Computed values

Formula	Symmetry	Method	Formation enthalpy [eV/atom]
Os4ZnAl6Ge	P2	DFT (r2SCAN)	-0.45
KMo4C14S8	P3	r2SCAN+rVV10	-0.47
rhombohedral Zr$_{3}$CS$_{4}$	#166	DFT (r2SCAN)	-1.51
Li16La7Co8InH64	P-3m1	DFT (r2SCAN)	-0.42
tetragonal La$_{3}$ThNb$_{8}$Al$_{16}$	#139	DFT (r2SCAN)	-0.41
RbHfAsS	P21/m	DFT (r2SCAN)	-1.32
cubic HfTi$_{3}$N$_{4}$	#221	DFT (r2SCAN)	-1.90
monoclinic CuV$_{2}$O$_{6}$	#14	hybrid DFT (HSE06)	-2.02